{"compound": "AlRhB₂O₆", "space_group": "R3̄, #148", "system": "element: Al", "method": "r²SCAN, harmonic", "r2SCAN rms vibrational amplitude of Al per Cartesian direction at 298 K [Å]": 0.055}